At the PBEsol on HSE06 geometries level, C-site O in 4H-SiC (4H polytype, charge +1, spin 1/2, on the hexagonal site of C, about Cs symmetry, nucleus: C with 4 Si at 1.85 to 1.88 Å, 1.85 Å from the atom with the most spin) shows a ¹³C isotropic hyperfine parameter a$_{iso}$ of -0.37 MHz, a dipolar ¹³C hyperfine coupling constant T (A∥ = a$_{iso}$ + 2T) of 3.20 MHz and a spin-up minus spin-down electron count in the atom's Voronoi cell of 0.038 electrons. According to PBEsol on HSE06 geometries, a divacancy (V2) (V$_{\mathrm{C}}$–V$_{\mathrm{C}}$) in diamond (C) (charge 0, spin 1, about C2 symmetry, nucleus: C with 3 C at 1.50 to 1.51 Å, 2.64 Å from the atom with the most spin, mean of 2 alike) (remark: the ground state is unsure; may be spin-contaminated) has a ¹³C isotropic hyperfine parameter a$_{iso}$ of 45.3 MHz, a dipolar ¹³C hyperfine coupling constant T (A∥ = a$_{iso}$ + 2T) of 8.03 MHz and a spin-up minus spin-down electron count in the atom's Voronoi cell of 0.158 electrons.